## tetragonal WPd5Au4 (space group P4/mmm, #123)
r2SCAN meta-GGA results
g(E_F): 0.48 per eV per atom

## monoclinic La4Te3 (space group C2/m, #12)
r²SCAN+rVV10 results
magnetization M: 0.0 μB per atom

## monoclinic NaSrPu2Te4 (space group P2/m, #10)
HSE06 hybrid DFT results
theoretical spin-resolved band gap (one channel): 2.39 eV

## rhombohedral BiNiSc2O6 (space group R3, #146)
r²SCAN+U results
enthalpy of formation: -2.5 eV atom⁻¹

## orthorhombic Nb3PtN (space group Cmcm, #63)
r2SCAN meta-GGA results
density of states at the Fermi level with spin-orbit coupling: 0.69 per eV per atom
cohesive energy E_c including the spin-orbit interaction: 6.64 eV atom⁻¹

## monoclinic NaUBr6 (space group C2/c, #15)
r²SCAN+rVV10 shifted to the HSE06 gap results
refractive index at 589 nm nearly normal to the bc plane: 1.99
refractive index at 589 nm for light polarized along b: 2.00
refractive index at 589 nm at 5° to the c axis: 2.00

## hexagonal Sr4Ta2O9 (space group P63/m, #176)
r2SCAN meta-GGA results
K/μ: 2.15
longitudinal sound velocity: 5.06 km/s
transverse sound velocity: 2.71 km/s
average elastic wave velocity v_m: 3.03 km/s
Debye temperature: 360 K
theoretical minimum κ_L: 0.93 W/m-K

## cubic TiMnIrSn (space group F-43m, #216)
r2SCAN meta-GGA results
enthalpy of formation: -0.4 eV atom⁻¹

## trigonal Tl3BiNp2O9 (space group P-3m1, #164)
r2SCAN meta-GGA results
m*_DOS (electrons): 7.8 mₑ
effective density of states in the conduction band at 300 K: 5.5e+20 cm⁻³
energy of the next same-spin conduction band above the lowest conduction band: 0.00 eV
m_h*: 2.2 mₑ
valence-band density-of-states effective mass: 2.5 mₑ
effective valence band density of states (300 K): 1e+20 cm⁻³

## triclinic Ba10CuZn4W5O30 (space group P-1, #2)
r²SCAN+U results
nearest-neighbour W–O distance: 1.89 Å
nearest-neighbour Cu–O distance: 2.02 Å
nearest-neighbour Zn–O distance: 2.08 Å
nearest-neighbour Ba–O distance: 2.82 Å

## triclinic Pd2Ag9Au (space group P-1, #2)
r2SCAN meta-GGA results
g(E_F): 0.28 per eV per atom

## tetragonal K2HgSiTe4 (space group I-42m, #121)
r²SCAN+rVV10 shifted to the HSE06 gap results
theoretical absorption threshold measured from the band-gap energy: 0.31 eV
absorption threshold for vertical transitions at α = 10 μm⁻¹: 2.35 eV
direct-transition absorption coefficient α(589 nm): 6.7 per μm
ideal solar cell efficiency η (thickness L = 0.5 μm, direct absorption): 23.8 %

## tetragonal Zr6CoCu (space group I4/mmm, #139)
r2SCAN meta-GGA results
average atomic basin volume of zirconium from Bader analysis: 20.1 Å³
average atomic basin volume of cobalt from Bader analysis: 20.1 Å³
average atomic basin volume of copper from Bader analysis: 19.1 Å³

## triclinic Mn(O2)F4 (space group P-1, #2)
r²SCAN+rVV10 results
relative change in magnetic moment per unit volumetric strain, (dM/M)/(dV/V): 0.01
bulk modulus under hydrostatic loading: 16.5 GPa

## Tl2PaI2Br4 (space group C2/m)
r²SCAN+rVV10 results
m*_DOS (electrons): 2.5 mₑ
effective density of states in the conduction band at 300 K: 9.8e+19 cm⁻³
energy of the next same-spin conduction band above the lowest conduction band: 0.04 eV
separation between the spin-up and spin-down conduction band minima: 0.49 eV
valence-band density-of-states effective mass: 14 mₑ
effective valence band density of states (300 K): 1.3e+21 cm⁻³

## orthorhombic Sm3Cu4Ge4 (space group Immm, #71)
r2SCAN meta-GGA results
interband ε_2 at 3 eV: 17
interband ε_2 at 5 eV: 9.3

## tetragonal YRh5In4 (space group P4/mmm, #123)
r2SCAN meta-GGA results
5p orbital population per In atom (occupied states): 2.0
occupied In 5p band center relative to the Fermi level: -4.04 eV

## tetragonal CaMg2Ga2 (space group I4/mmm, #139)
r2SCAN meta-GGA results
Mg quadrupolar coupling constant C_Q (absolute value): 2.97 MHz
Mg NQR frequency ν_NQR (highest line): 0.891 MHz
V_zz at the Ga nucleus: -3.68 ×10²¹ V/m²
EFG asymmetry parameter η at the Ga site: 0.00
Ga quadrupolar coupling constant C_Q (absolute value): 15.2 MHz
Ga NQR frequency ν_NQR (highest line): 7.60 MHz

## trigonal Rb2InRhO4 (space group P-3m1, #164)
r2SCAN meta-GGA results
theoretical minimum direct band gap: 1.95 eV

## trigonal TlCuMn2Cl8 (space group P-3, #147)
r²SCAN+U+rVV10 shifted to the HSE06 gap results
refractive index perpendicular to the c axis at 589 nm: 1.49
refractive index along the c axis at 589 nm: 1.47

## BaLaNi2 (space group Amm2)
r2SCAN meta-GGA results
volume-normalised absorption cross-section of a small spherical particle in water over 400–700 nm: 18 μm²/μm³
volume-normalised absorption cross-section of a small spherical particle in water over 700–1350 nm: 6.1 μm²/μm³

## triclinic Dy4Zr3O12 (space group P-1, #2)
r2SCAN meta-GGA results
remark: 4f levels left out
theoretical minimum direct band gap: 4.86 eV

## MgRhAuIn (space group P4mm)
r2SCAN meta-GGA results
real permittivity ε′ at 633 nm: -9.9
imaginary part of the dielectric constant at a wavelength of 633 nm: 11

## Cu2ZnSnS4 (space group I-4)
r2SCAN meta-GGA results
3d orbital population per Cu atom (occupied states): 9.8
barycentre of the filled part of the Cu 3d band referenced to the valence band edge E_v: -1.85 eV
3d orbital population per Zn atom (occupied states): 10
barycentre of the filled part of the Zn 3d band referenced to the valence band edge E_v: -7.37 eV
5s orbital population per Sn atom (occupied states): 1.2
barycentre of the filled part of the Sn 5s band referenced to the valence band edge E_v: -9.20 eV